compound	symmetry	case	method	¹⁴N isotropic hyperfine coupling constant [MHz]	dipolar hyperfine coupling T of ¹⁴N (A∥ = A$_{iso}$ + 2T) [MHz]	integrated spin magnetization in the atom's Voronoi volume [electrons]	s-projected spin magnetization within the atom's PAW sphere [electrons]	atomic p spin population ρ$_{p}$ (PAW sphere) [electrons]
wurtzite AlN	P6$_{3}$mc, hexagonal	complex of B incorporated on the Al sublattice and Mg incorporated on the Al sublattice, charge 0, spin 1/2, about Cs symmetry, nucleus: N with 1 B at 1.47 Å, 2 Al at 1.90 to 1.91 Å and 1 Mg at 2.12 Å, 3.26 Å from the atom with the most spin	DFT-HSE06	2.01	1.38	0.024	0.001	0.017